Simulation summary

Co7Pt (space group Fmm2)
functional: DFT-r2SCAN
bulk modulus: 223 GPa

COsW₂ (space group R3̄m)
functional: DFT-r2SCAN
bulk modulus: 349 GPa

AlPO₄ (aluminum phosphate) (space group P1)
functional: DFT-r2SCAN
bulk modulus: 41 GPa
measured: AlPO4 (α-quartz type, P3121): bulk modulus 29.3 GPa (298 K, adiabatic, Hill average from single-crystal constants, ultrasonic pulse)

Hf₂Si (dihafnium silicide) (space group I4/mcm)
functional: DFT-r2SCAN
bulk modulus: 148 GPa

GeSb₄Te₄ (space group P3̄m1)
functional: r2SCAN+D4
bulk modulus: 33 GPa

AgGaMn₂Te₄ (space group C2)
functional: r2SCAN+rVV10
bulk modulus: 21 GPa

LiSr3MoO6 (space group C2/c)
functional: DFT-r2SCAN
bulk modulus: 103 GPa

Co₂Fe₆Hf₂Sn₃Ti₃ (space group R3̄m)
functional: DFT-r2SCAN
bulk modulus: 127 GPa